Formula & Symmetry & Functional & Debye characteristic temperature from elastic data [K] \\
\hline
NaZnSeH & R-3m & DFT-PBEsol & 292.3 \\
orthorhombic ordered InAs$_{0.8}$Sb$_{0.2}$ & Imm2 & PET-OMAD-S (machine-learned potential) & 220.0 \\
orthorhombic ordered InP$_{0.5}$Sb$_{0.5}$ & Pmn2$_1$ & DFT-PBEsol & 228.1 \\
rhombohedral Nb$_2$AuC & R$\bar{3}$m & DFT-PBEsol & 389.4 \\